First-principles data

crystal & space group & case & method & calculated band gap [eV] & experiment \\
\hline
ZnNa₂Ge₂Se₆ & I4/mcm & r2SCAN+rVV10 optimized structure & B3LYP & 2.5 & ZnNa2Ge2Se6 (tetragonal): band gap 2.36 eV \\
lithium barium gallium selenide (LiBa₄Ga₅Se₁₂) & P4̄2₁c & r2SCAN+rVV10 optimized structure & TASK & 3.2 & - \\
orthorhombic cesium sulfate & - & - & DFT-HSE06 & 6.8 & - \\
gadolinium hexaboride & Pm3̄m & r²SCAN-relaxed geometry & HISS & 0.0 & - \\